Simulation summary

LDA+SOC gives a (100) slab of Mn3Ga2Al2 intermetallic (about 8 Å thick (on the ordered crystal's own axes), with Sn for the outermost Al) a density of states within about 0.2 eV of the Fermi level of 0.798 states/eV per atom, a largest spin moment on one atom of 2.744 μB and a largest orbital moment on one atom, in size of 0.034 μB.

HSE06 gives the (100) surface plane of LaPtPdGa2 intermetallic in P4/nmm, No. 129 (4.3 Å film) (remark: doubtful) a density of states within about 0.2 eV of the Fermi level of 0.425 states/eV per atom.

r2SCAN predicts that the (100) surface of Ti4N5 in I4/m (13.2 Å film) has a density of states within about 0.2 eV of the Fermi level of 0.213 states/eV per atom.

HSE06 predicts that a (111) slab of YbPb3 intermetallic (about 8 Å thick) has a density of states within about 0.2 eV of the Fermi level of 0.559 states/eV per atom.

PBEsol gives YPtAg intermetallic in Cmcm, No. 63 a density of states within about 0.2 eV of the Fermi level of 0.433 states/eV per atom, a shear modulus (Hill average) of 38.34 GPa, a Young's modulus (Hill average) of 103.8 GPa, a Poisson's ratio (Hill average) of 0.354, a longitudinal speed of sound in a polycrystal of 3.929 km/s and a transverse speed of sound in a polycrystal of 1.870 km/s.

LDA gives MgY3Ir2 intermetallic in P4/mmm, No. 123 a density of states within about 0.2 eV of the Fermi level of 0.586 states/eV per atom.

r²SCAN+D3(BJ) gives the (010) surface of Ti3VC2N2 in C2/m (6.0 Å film) (remark: doubtful: the average over energy may be far from the value at the Fermi level itself, and can even change the other way) a density of states within about 0.2 eV of the Fermi level of 0.460 states/eV per atom.

PBEsol gives the (001) surface plane of CoGa2Al6 intermetallic in Immm, No. 71 (6.2 Å film) a density of states within about 0.2 eV of the Fermi level of 0.437 states/eV per atom.

rev-vdW-DF2 gives a sheet of Ni2BiS in Pmma (1 layer) a density of states within about 0.2 eV of the Fermi level of 0.566 states/eV per atom.

r2SCAN predicts that the (110) surface plane of La4AgIn intermetallic in P4/mmm, No. 123 (8.3 Å film) has a density of states within about 0.2 eV of the Fermi level of 1.307 states/eV per atom.

PBEsol predicts that the (10-11) surface plane of TiNi6Ge6 (titanium nickel germanide) in P6/mmm, No. 191 (3.8 Å film) has a density of states within about 0.2 eV of the Fermi level of 0.975 states/eV per atom and a largest spin moment on one atom of 0.000 μB.

HSE03 predicts that the (11-20) surface plane of TiV2C2 (titanium vanadium carbide) in R-3m, No. 166 (10.3 Å film) has a density of states within about 0.2 eV of the Fermi level of 0.393 states/eV per atom.

BEEF-vdW gives NiTa2S6 (nickel tantalum sulfide) in C2/m, No. 12 a density of states within about 0.2 eV of the Fermi level of 0.147 states/eV per atom.

r2SCAN predicts that Zr5Zn intermetallic in P4/mmm, No. 123 has a density of states within about 0.2 eV of the Fermi level of 1.231 states/eV per atom.

r²SCAN+D3(BJ) predicts that the (110) surface of C54 TiSi2 in Fddd (6.2 Å film) has a density of states within about 0.2 eV of the Fermi level of 0.442 states/eV per atom.

vdW-DF2 predicts that ScRhPtZn intermetallic in F-43m, No. 216 has a density of states within about 0.2 eV of the Fermi level of 0.495 states/eV per atom and a mean Fermi velocity of 3.741 10⁵ m/s.

HSE12s predicts that WPt5 intermetallic in Cmmm, No. 65 has a density of states within about 0.2 eV of the Fermi level of 0.626 states/eV per atom.

PBEsol gives CoCuInBi intermetallic in Pmc2_1, No. 26 a density of states within about 0.2 eV of the Fermi level of 0.735 states/eV per atom, a shear modulus (Hill average) of 26.98 GPa, a Young's modulus (Hill average) of 73.67 GPa, a Poisson's ratio (Hill average) of 0.365, a longitudinal speed of sound in a polycrystal of 3.474 km/s and a transverse speed of sound in a polycrystal of 1.600 km/s.

vdW-DF-cx gives the (101) surface plane of TaNb2W3 intermetallic in P4/mmm, No. 123 (12.2 Å film) a density of states within about 0.2 eV of the Fermi level of 0.890 states/eV per atom.

PBEsol predicts that the (110) surface plane of MoCoGa intermetallic in I4mm, No. 107 (13.7 Å film) has a density of states within about 0.2 eV of the Fermi level of 0.833 states/eV per atom, a largest spin moment on one atom of 0.000 μB and a spin polarisation near the Fermi level of 11.86 %.

HSE06 predicts that the (001) surface plane of AuAl intermetallic in P4/nmm, No. 129 (5.3 Å film) (remark: doubtful) has a density of states within about 0.2 eV of the Fermi level of 0.236 states/eV per atom.

TASK predicts that the (010) surface plane of Zr2CoNi intermetallic in P2_1/m, No. 11 (4.0 Å film) has a density of states within about 0.2 eV of the Fermi level of 0.904 states/eV per atom.

r2SCAN gives the (110) surface of Pt2Ni3Al5 in P4/mmm (8.3 Å film) a density of states within about 0.2 eV of the Fermi level of 0.446 states/eV per atom.

vdW-DF3-opt2 predicts that the (11-20) surface plane of Cs2TcF6 (cesium technetium fluoride) in P-3m1, No. 164 (12.4 Å film) (remark: doubtful: the average over energy may be far from the value at the Fermi level itself, and can even change the other way) has a density of states within about 0.2 eV of the Fermi level of 1.827 states/eV per atom.

PBEsol gives tetragonal Heusler FeRh2Sn a density of states within about 0.2 eV of the Fermi level of 0.796 states/eV per atom, a mean Fermi velocity of 2.891 10⁵ m/s, a spin polarisation near the Fermi level of -60.57 % and a largest spin moment on one atom of 3.101 μB.

BEEF-vdW gives the (100) surface plane of Pt4Pd3 intermetallic in Immm, No. 71 (5.5 Å film) a density of states within about 0.2 eV of the Fermi level of 2.136 states/eV per atom.

LDA gives BaSr2FeO5 (barium strontium iron oxide) in Immm, No. 71 a density of states within about 0.2 eV of the Fermi level of 0.447 states/eV per atom, a spin polarisation near the Fermi level of -88.07 % and a largest spin moment on one atom of 2.375 μB.

HSE06 predicts that the (100) surface of BaCaCuO3 in C2/m (18.6 Å film) has a density of states within about 0.2 eV of the Fermi level of 0.087 states/eV per atom.

r2SCAN gives a (001) film of TiZnBi (about 14 Å thick ({001} on the underlying tetragonal axes), with Sn for the outermost Bi) a density of states within about 0.2 eV of the Fermi level of 0.493 states/eV per atom.

LDA predicts that the (001) surface plane of V11Co intermetallic in Immm, No. 71 (12.3 Å film) has a density of states within about 0.2 eV of the Fermi level of 1.365 states/eV per atom.

r²SCAN+D3(BJ)-ATM predicts that the (101) surface of L10 VIr in P4/mmm (4.4 Å film) (remark: doubtful) has a density of states within about 0.2 eV of the Fermi level of 1.143 states/eV per atom.

PBEsol gives a (001) slab of YAl intermetallic (about 11 Å thick) a density of states within about 0.2 eV of the Fermi level of 0.868 states/eV per atom.